Simulation summary

[AM05] GeSi₁₁ in P1, No. 1, Ga substitutional on Si (GaSi) (site 4 of 6), 1 out of 33 (remark: doubtful: it includes the strain energy of another functional's geometry): substitution energy E_sub = 0.64 eV
[r²SCAN+rVV10] Ba₃HfTi₂O₉ in Pmm2, No. 25, Pb substitutional on Ba (PbBa) (site 1 of 2), 1 out of 6: substitution energy E_sub = 4.50 eV
[r2SCAN] cubic SrF₂ in Fm3̄m, No. 225, Na substitutional on Sr (NaSr), 1 out of 8: substitution energy E_sub = 7.74 eV
[LDA] t-Se, Te at a substitutional site (TeSe), 1 out of 27 (remark: doubtful: it includes the strain energy of another functional's geometry): substitution energy E_sub = 0.04 eV